Compound & Symmetry & Case & Method & Remark & Result \\
\hline
CuIr2Al4 & P4/mmm & - & OFR2 & - & density of states within about 0.4 eV of the Fermi energy 0.359 states/eV per atom \\
Y$_{2}$RuNi & P4/mmm & lanthanum on the yttrium site, on 1 of 16 sublattice sites & r2SCAN+rVV10+SOC & - & density of states within about 0.4 eV of the Fermi energy 0.445 states/eV per atom \\
BaLaPt8B2 & P6/mmm & neutral B vacancy, 36-atom cell & hybrid DFT (HSE06) & - & density of states within about 0.4 eV of the Fermi energy 0.367 states/eV per atom \\
Ti$_{3}$CrAl$_{2}$C$_{2}$ & P3m1 & scandium on the titanium site (site 3 of 3), on 1 of 12 sublattice sites & r2SCAN+SOC & - & density of states within about 0.4 eV of the Fermi energy 0.474 states/eV per atom \\
Sc$_{2}$C & P$\bar{3}$m1 & - & r2SCAN-L & - & density of states within about 0.4 eV of the Fermi energy 0.798 states/eV per atom \\
CaAg$_{6}$In$_{6}$ & C2/m & - & DFT-PBEsol & - & density of states within about 0.4 eV of the Fermi energy 0.337 states/eV per atom \\
TaW$_{5}$ & C2/m & neutral antisite tantalum on the tungsten sublattice (site 1 of 3), supercell of 36 atoms & hybrid DFT (HSE06) & - & density of states within about 0.4 eV of the Fermi energy 0.314 states/eV per atom \\
PrRu₂P₂ & I4/mmm & - & hybrid DFT (HSE06) & doubtful: the cell isn't fully relaxed & density of states within about 0.4 eV of the Fermi energy 0.281 states/eV per atom; spin polarisation of the electronic states near the Fermi level 1.72 %; maximum site-projected spin moment 2.022 μB \\
Pt$_{2}$Al$_{3}$ & P$\bar{3}$m1 & molybdenum on the platinum site, on 1 of 18 sublattice sites & HSEsol & - & density of states within about 0.4 eV of the Fermi energy 0.232 states/eV per atom \\
TiOBr & Pmmn & - & rVV10 & - & density of states within about 0.4 eV of the Fermi energy 0.598 states/eV per atom \\
Si$_{2}$CGe & Pmm2 & neutral silicon monovacancy (site 5 of 6), supercell of 48 atoms & DFT (LDA) & - & density of states within about 0.4 eV of the Fermi energy 0.127 states/eV per atom \\
W$_{2}$N$_{3}$ & P6$_{3}$/mmc & - & HSE03 & - & density of states within about 0.4 eV of the Fermi energy 0.291 states/eV per atom \\
YAg$_{7}$Al$_{5}$ & C2 & neutral antisite silver on the aluminum sublattice (site 2 of 3), supercell of 26 atoms & AM05 & - & density of states within about 0.4 eV of the Fermi energy 0.324 states/eV per atom \\
La$_{2}$Ir$_{4}$SbAs$_{3}$ & P$\bar{4}$m2 & - & r2SCAN+D3(BJ)-ATM+SOC & - & density of states within about 0.4 eV of the Fermi energy 0.485 states/eV per atom \\
La$_{2}$CoSi & R3m & calcium on the lanthanum site (site 1 of 2), on 1 of 14 sublattice sites & hybrid DFT (HSE06) & - & density of states within about 0.4 eV of the Fermi energy 0.640 states/eV per atom \\
Mn$_{2}$CoGa & F$\bar{4}$3m & silicon on the gallium site, on 1 of 8 sublattice sites & DFT-PBEsol & doubtful & density of states within about 0.4 eV of the Fermi energy 0.535 states/eV per atom; spin polarisation of the electronic states near the Fermi level 55.09 %; total spin magnetic moment of the cell 17.07 μB; maximum site-projected spin moment 2.502 μB \\